Simulation summary

bare, unpassivated (-111) surface of the monoclinic polymorph of HfO2, surface Hf atom (bonded to 6 O, and to O of the adsorbate; 1.3 Å below the adsorbate-free surface's top heavy atom) beside intact adsorbed CF3COOH, surface concentration Γ = 0.76 nm⁻² by r2SCAN ΔSCF on r2SCAN+rVV10 geometries (remark: its lab check passed, but had no case like this; its calibration, in a metal, may not carry over; at best metastable, as a reacted form is lower; a bond of the surface opens; less sure for a transition metal in a compound) → Hf 4f7/2 binding energy (referenced to the vacuum level of the adsorbate-free surface, calibrated to one measured line) 21.72 eV